Computed values

We ran DFT-HSE06 on half-Heusler ZrCoBi and found that its calculated smallest valence-to-conduction band separation at the same k-point is 2.28 eV and its calculated band-gap energy (incl. SOC) is 1.25 eV.
We ran DFT-HSE06 on BiMn3(IO3)(SeO3)7 (space group P1, #1) and found that its calculated smallest valence-to-conduction band separation at the same k-point is 2.24 eV and its energy above the convex hull of competing phases is 40 meV/atom.
When MgGa2SnN4 (space group P-421c) is calculated with DFT-HSE06, the calculated smallest valence-to-conduction band separation at the same k-point is 2.17 eV.
We ran r²SCAN+rVV10 on olivine-type CaYGaO4 and found that its calculated smallest valence-to-conduction band separation at the same k-point is 4.26 eV.
We ran r²SCAN+U on BeCo2Al6O12 (space group R-3m, #166) and found that its calculated smallest valence-to-conduction band separation at the same k-point is 3.93 eV.
We ran r²SCAN+rVV10 on KAgIn2S4 (space group Pma2, #28) and found that its calculated smallest valence-to-conduction band separation at the same k-point is 1.52 eV.
Measurements on Ca2Fe2O5 (Pnma) find a density of 4 g/cm³. When Ca2Fe2O5 (dicalcium ferrite) (space group P-3m1, #164) is calculated with DFT-HSE06, the calculated smallest valence-to-conduction band separation at the same k-point is 3.27 eV, the volumetric mass density is 3.94 g/cm3 and the energy above the convex hull of competing phases is 68 meV/atom.
We ran DFT-HSE06 on Ag2ThF6 (space group P-62m, #189) and found that its calculated smallest valence-to-conduction band separation at the same k-point is 4.53 eV and its calculated band-gap energy (incl. SOC) is 4.32 eV.
When KGeTaO5 (space group P21/c) is calculated with DFT-HSE06, the calculated smallest valence-to-conduction band separation at the same k-point is 5.61 eV.
When SrBiSbO6 (space group P312, #149) is calculated with DFT-HSE06, the calculated smallest valence-to-conduction band separation at the same k-point is 3.44 eV and the calculated band-gap energy (incl. SOC) is 3.33 eV.
We ran r²SCANh on CaNi3O7 (space group R-3, #148) and found that its calculated smallest valence-to-conduction band separation at the same k-point is 2.29 eV, its volumetric mass density is 4.47 g/cm3 and its energy above the convex hull of competing phases is 84 meV/atom.
We ran DFT-HSE06 on Ca2PbHfSi2O10 (space group P-1) and found that its calculated smallest valence-to-conduction band separation at the same k-point is 4.30 eV.
We ran DFT-HSE06 on Ge3Te2Se (space group P-3m1, #164) and found that its calculated smallest valence-to-conduction band separation at the same k-point is 0.42 eV and its calculated band-gap energy (incl. SOC) is 0.27 eV.
When FeAs3 (space group C2/c) is calculated with DFT-r2SCAN, the calculated smallest valence-to-conduction band separation at the same k-point is 0.43 eV.
We ran DFT-HSE06 on LaGeSbO6 (space group P312, #149) and found that its calculated smallest valence-to-conduction band separation at the same k-point is 5.80 eV, its calculated band-gap energy (incl. SOC) is 5.61 eV, its volumetric mass density is 6.00 g/cm3 and its energy above the convex hull of competing phases is -42 meV/atom.
We ran DFT-HSE06 on Lu3V7SbSiO24 (space group P1, #1) and found that its calculated smallest valence-to-conduction band separation at the same k-point is 2.68 eV and its volumetric mass density is 5.67 g/cm3.
When In4SbAs2P (space group P-42m, #111) is calculated with DFT-HSE06, the calculated smallest valence-to-conduction band separation at the same k-point is 0.28 eV and the calculated band-gap energy (incl. SOC) is 0.13 eV.
We ran DFT-HSE06 on Sr10As2Se7 (space group P-1) and found that its calculated smallest valence-to-conduction band separation at the same k-point is 1.92 eV.
We ran PBE0 on Ba4SrO5 (space group I4/m, #87) and found that its calculated smallest valence-to-conduction band separation at the same k-point is 4.20 eV, its volumetric mass density is 5.85 g/cm3 and its energy above the convex hull of competing phases is 14 meV/atom.
When Ca2TiO4 (space group Pbam, #55) is calculated with DFT-HSE06, the calculated smallest valence-to-conduction band separation at the same k-point is 4.33 eV.
We ran DFT-HSE06 on MgHgCd2Se4 (space group I-42m, #121) and found that its calculated smallest valence-to-conduction band separation at the same k-point is 1.61 eV and its calculated band-gap energy (incl. SOC) is 1.48 eV.
We ran DFT-HSE06 on Hg2Mo3I5Br3 (space group P-1, #2) and found that its calculated smallest valence-to-conduction band separation at the same k-point is 2.21 eV.
We ran HSE06+D3 on Rb8PtTe3 (space group Pm-3m, #221) and found that its calculated smallest valence-to-conduction band separation at the same k-point is 3.02 eV, its calculated band-gap energy (incl. SOC) is 2.56 eV, its volumetric mass density is 3.84 g/cm3 and its energy above the convex hull of competing phases is 71 meV/atom.
When Pm2Cd3F12 (space group P-3) is calculated with DFT-HSE06 (remark: 4f levels left out), the calculated smallest valence-to-conduction band separation at the same k-point is 5.81 eV and the calculated band-gap energy (incl. SOC) is 5.76 eV.
When Co2TaSbO6 (space group P21, #4) is calculated with r²SCAN+U+rVV10, the calculated smallest valence-to-conduction band separation at the same k-point is 2.44 eV.
When Li4SrCu3F12 (space group Im-3, #204) is calculated with DFT-HSE06, the calculated smallest valence-to-conduction band separation at the same k-point is 5.74 eV.
When Pt4Sn4Te3S (space group R3, #146) is calculated with DFT-HSE06, the calculated smallest valence-to-conduction band separation at the same k-point is 0.69 eV.
When Na2BaCu2Mo3O12 (space group I41/acd) is calculated with DFT-HSE06, the calculated smallest valence-to-conduction band separation at the same k-point is 2.49 eV and the calculated band-gap energy (incl. SOC) is 2.47 eV.
When Ca2ZnTiO5 (space group Pnma) is calculated with DFT-HSE06, the calculated smallest valence-to-conduction band separation at the same k-point is 3.44 eV.
We ran DFT-HSE06 on chalcopyrite BeSiAs2 and found that its calculated smallest valence-to-conduction band separation at the same k-point is 1.66 eV and its calculated band-gap energy (incl. SOC) is 1.55 eV.
When PbZr2SnSe2S4 (space group Pmn21, #31) is calculated with DFT-HSE06, the calculated smallest valence-to-conduction band separation at the same k-point is 1.39 eV.
We ran r²SCANh on ZnWN2 (space group P63mc, #186) and found that its calculated smallest valence-to-conduction band separation at the same k-point is 1.95 eV, its calculated band-gap energy (incl. SOC) is 0.40 eV, its volumetric mass density is 10.99 g/cm3 and its energy above the convex hull of competing phases is 4 meV/atom.